DFT results

La$_{2}$HfPt$_{4}$Ge$_{3}$ (lanthanum hafnium platinum germanide) (P$\bar{4}$m2, No. 115) by r²SCAN => average interband dielectric loss factor ε″ over the 800–2500 nm band 30